- Fe₅Ni₆Ge (Immm): DFT-r2SCAN energy of the cheapest swap of two unlike atoms 0.05 eV
- NaPt₄S₈ (R3̄m): r²SCAN+rVV10 energy of the cheapest swap of two unlike atoms -0.80 eV